Simulation summary

Within DFT-HSE06, orthorhombic BaSrZrMnO6 [Pmmm] (remark: not the ground state) is found to have a net magnetic moment μ of 0.30 μ_B/atom.
A (001) film of NiCu (about 8 Å thick ({311} on the underlying cubic axes), with Ag for the outermost Cu) was studied in DFT (LDA), where its net magnetic moment μ equals 0.12 μ_B/atom.
Within DFT (LDA), the (001) surface of tetragonal CuAuSn [I4/mmm] (d_slab = 6.4 Å) is found to have a surface energy of 0.99 J/m2.
Si substituting for Ge in LaAl2Ge2 [P-3m1] (1 in 12) was studied in DFT-PBEsol, where its density of states within about 0.4 eV of the Fermi energy equals 0.358 states/eV per atom.
Within DFT-PBE, a neutral Ba monovacancy in tetragonal BaWO4 (24-atom supercell) is found to have a theoretical HOMO-LUMO energy gap ΔEHL of 0.000 eV.
Within DFT-PBEsol, hexagonal ThAl2 [P6/mmm] is found to have a density of states within about 0.4 eV of the Fermi energy of 0.376 states/eV per atom.
The (010) surface of orthorhombic Ni2GeSi [Pmc21] (d_slab = 11.5 Å) was studied in PET-OMat-S (machine-learned potential), where its surface energy equals 1.79 J/m2.
Within DFT-PBEsol, the (110) surface of alpha-CsCl (d_slab = 14.4 Å) is found to have a theoretical lowest direct bandgap of 4.510 eV. In the lab, bulk CsCl (Pm-3m) shows a band gap of 8.2 eV.
A neutral Ta antisite on the Y site in M'-YTaO4 (24-atom supercell) was studied in DFT-PBE, where its mean radial displacement of the defect's first coordination shell (positive outward) equals -0.046 Å and its largest atomic shift in the host crystal equals 0.344 Å.
Within DFT-PBEsol, cubic AlB3P4 [P-43m] (remark: doubtful) is found to have a total (electronic + ionic) dielectric constant of 10.5.
Within DFT-r2SCAN, chalcopyrite CdGeP2 [I-42d] is found to have an enthalpy of formation of -0.16 eV per atom. Measurements on CdGeP2 (I-42d) find a formation enthalpy of -97.2 kJ/mol.
monoclinic Bi2Sb4Se6Te3 [C2/m] was studied in PET-OMat-S+D3(BJ) (machine-learned potential), where its V/N equals 28.8 Å^3/atom.
A Ca-for-Na substitution in rhombohedral NaLiTaNbO6 [R3] (1 in every 4 substituted) was studied in SevenNet-0+D3(BJ) (machine-learned potential), where its substitution energy equals -2.39 eV.
Within DFT-r2SCAN, the (11-20) surface of trigonal InGa2As2Sb [P3m1] (d_slab = 6.4 Å) is found to have a conduction band minimum below the vacuum level of 4.57 eV.
A neutral Li interstitial in TiSn2Se6 [R-3] (36-atom cell) was studied in PBE+D3(BJ), where its density of states within about 0.4 eV of the Fermi energy equals 0.408 states/eV per atom.
Within DFT (LDA), the (100) surface of orthorhombic Al3As2Sb [Imm2] (d_slab = 8.3 Å) (remark: doubtful: the k-points may have missed a band edge, or a crossing of bands) is found to have a conduction band minimum below the vacuum level of 4.40 eV.
Within DFT-PBEsol, the (100) surface of tetragonal K2PtH4 [I4/mmm] (d_slab = 5.7 Å) is found to have a theoretical energy gap of 3.03 eV.
Within DFT-r2SCAN, a Mg-for-Al substitution (site 2 of 3) in trigonal GaAlP2 [P3m1] (1 in every 9 substituted) (remark: doubtful) is found to have a substitution energy of 1.32 eV.
The (001) surface of monoclinic ZnP2O6 [C2/c] (d_slab = 9.5 Å) was studied in PET-OMat-S (machine-learned potential), where its surface energy equals 0.95 J/m2.
A N-for-O substitution in rh-In2O3 (8.33% N substitution) was studied in r2SCAN+D4, where its theoretical maximum bandgap in the neighbourhood of the Fermi energy equals 1.004 eV and its theoretical HOMO-LUMO energy gap ΔEHL equals 1.004 eV. In the lab, undoped In2O3 (corundum (α), R-3c) shows an optical gap of 3.7 eV.
The (11-20) surface of InAl2N2As [P3m1] (7.0 Å film) was studied in DFT-PBEsol, where its E_vac − E_VBM equals 4.69 eV.
AlInGaSb3 [P1] was studied in DFT-PBE, where its enthalpy of mixing ΔH_mix from the Cc end members In2GaSb3 and Al2GaSb3 equals 2.878 meV atom⁻¹.
orthorhombic ZrTiSi4 [F222] was studied in DFT-PBE, where its enthalpy of formation equals -0.53 eV per atom.
An Ag-for-Cu substitution in tetragonal RbCuO [I4/mmm] (1 in every 12 substituted) was studied in DFT-PBEsol, where its lattice constant a equals 9.466 Å, its c-axis length equals 5.788 Å, its average distance from the dopant site to its 2 nearest neighbors equals 2.047 Å and its lattice volume change on a per-atom basis equals 0.896 %.